DFT results

Task: estimate the ωB97M-V//ωB97X-D3(BJ) result for the gas-phase dissociative electron attachment e⁻ + Nb(NtBu)Cl2 → NbCl2⁻ + NtBu (remark: not checked against measurements; far from the other functionals; a ground state's spin is unsure).
Answer: thermodynamic threshold energy at 0 K 3.79 eV

Task: estimate the PBEsol ΔSCF on r2SCAN+rVV10 geometries result for a surface Hf atom (bonded to 6 O, and to I of the adsorbate; 1.6 Å below the adsorbate-free surface's top heavy atom; one of 3 alike) beside intact adsorbed HfI4 on hydroxylated monoclinic HfO$_2$(-111) surface (2.3 terminal OH/nm², 2.3 bridging OH/nm²) (adsorbate coverage of 0.76 per nm²) (remark: its lab check passed, but had no case like this; at best metastable, as a reacted form is lower; a bond of the surface opens; less sure for a transition metal in a compound).
Answer: Hf 4f7/2 chemical shift referenced to the substrate's own Hf 4f7/2 line 0.15 eV

Task: estimate the LAK ΔSCF on r2SCAN geometries result for a metal with a share of the trapped electrons at an O vacancy holding one H (charge -1; with two electrons trapped on metals) in underdense amorphous InGaZnO$_4$ of density 4.75 g/cm³ (remark: not checked against measurements; a learned potential made the glass; some sites may ionize in a larger cell; some sites aren't minima in HSE06; some sites include a lasting rearrangement of the glass; most sites are probably less stable than at charge +1).
Answer: 1σ of the In 3d CLS (N = 26 sites with In as that atom) 0.44 eV

Task: estimate the RPBE//r2SCAN+rVV10 result for an inhibitor layer of C6H6 (bound by C6H6 → C6H5* + ½ H2) on Mo(110) (clean surface) (1.54 nm² periodic slab model) (remark: r2SCAN+rVV10 missed its lab check on layers' densities and losses).
Answer: ΔE per molecule added, θ = 0 → 0.7 nm⁻² -0.30 eV, ΔE per molecule added, θ = 0.7 → 1.3 nm⁻² -0.06 eV, ΔE per molecule added, θ = 1.3 → 2 nm⁻² 0.03 eV, ΔE per molecule added, θ = 2 → 2.6 nm⁻² 0.48 eV and ΔE per molecule added, θ = 2.6 → 3.3 nm⁻² 2.04 eV